DFT results

## Pd₆Au₅Ag (#10), (001) surface, 20.6 Å film
DFT (PBEsol) results
surface energy σ: 1.3 J m-2

## Fr₂Pd₃Te₄ (#69), (110) surface, 6.0 Å film
PET-MAD-S 1.6 (machine-learned potential) results
surface energy σ: 0.5 J m-2

## Ni₃Cu (#12), (010) surface, 4.9 Å film
PET-OMat-S (machine-learned potential) results
surface energy σ: 2.3 J m-2

## Ti3Ru2 (P4/mmm), (110) surface, 4.3 Å film
HSE06 hybrid DFT results
remark: doubtful: it includes the strain energy of another functional's geometry
surface energy σ: 2.5 J m-2

## Zr3Se4 (C2/m), (001) surface, 11.8 Å film
PET-MAD-S 1.6 (machine-learned potential) results
surface energy σ: 1.3 J m-2

## MnBiS2Cl (Pnma), (010) surface, 7.7 Å film
DFT-LDA results
remark: not the ground state; doubtful: it includes the strain energy of another functional's geometry
surface energy σ: 0.6 J m-2

## CsLiCdTe₂ (#119), (100) surface, 11.5 Å film
r2SCAN meta-GGA results
surface energy σ: 0.4 J m-2

## CdZn₂Se₃ (#157), (101̄0) surface, 12.2 Å film
Stillinger-Weber (force field) results
surface energy σ: 0.9 J m-2

## Na₂InGaSe₄ (#82), (100) surface, 13.4 Å film
HSE06 hybrid DFT results
surface energy σ: 0.4 J m-2

## Hf₂CoNi₆ (#12), (001) surface, 17.8 Å film
HSE06 hybrid DFT results
remark: doubtful: it includes the strain energy of another functional's geometry
surface energy σ: 2.4 J m-2

## Mg₂LaY₂ (#63), (001) surface, 8.2 Å film
r²SCAN+SOC results
remark: doubtful: it includes the strain energy of another functional's geometry
surface energy σ: 0.9 J m-2

## KAlS2 (C2/c), (001) surface, 7.6 Å film
DFT-LDA results
remark: doubtful: it includes the strain energy of another functional's geometry
surface energy σ: 0.7 J m-2

## LaPdAuIn (#160), (112̄0) surface, 9.4 Å film
r²SCAN+SOC results
remark: doubtful: it includes the strain energy of another functional's geometry
surface energy σ: 1.0 J m-2

## In2Ga3P5 (I-4m2), (100) surface, 5.9 Å film
r2SCAN meta-GGA results
surface energy σ: 0.9 J m-2

## IrGe₄ (#68), (001) surface, 11.4 Å film
PET-MAD-S 1.6 (machine-learned potential) results
surface energy σ: 1.2 J m-2

## Ca3Mg4 (I4/mmm), (110) surface, 7.9 Å film
PET-MAD-S 1.6 (machine-learned potential) results
surface energy σ: 0.6 J m-2

## Pt₂NiAl₄ (#166), (101̄0) surface, 3.6 Å film
DFT (PBEsol) results
surface energy σ: 1.9 J m-2

## TaPd₂Zn (#123), (110) surface, 4.0 Å film
r²SCAN+SOC results
remark: doubtful: it includes the strain energy of another functional's geometry
surface energy σ: 2.0 J m-2

## Pd4P (I41/a), (001) surface, 8.3 Å film
DFT (PBEsol) results
surface energy σ: 1.8 J m-2

## NbAuAl (I4mm), (110) surface, 8.4 Å film
HSE06 hybrid DFT results
remark: doubtful: it includes the strain energy of another functional's geometry
surface energy σ: 1.6 J m-2

## ScHf₂Zr₃N₆ (#12), (010) surface, 9.6 Å film
SOGGA results
remark: doubtful: it includes the strain energy of another functional's geometry
surface energy σ: 3.2 J m-2

## Mg₃MnO₄ (#139), (100) surface, 4.3 Å film
DFT (PBEsol) results
remark: not the ground state
surface energy σ: 0.9 J m-2

## cubic UNi₂Sn, (110) surface, 4.5 Å film
DFT-LDA results
remark: doubtful: it includes the strain energy of another functional's geometry
surface energy σ: 1.7 J m-2

## Ti₂SnO₆ (#162), (112̄0) surface, 10.0 Å film
DFT (PBEsol) results
surface energy σ: 1.1 J m-2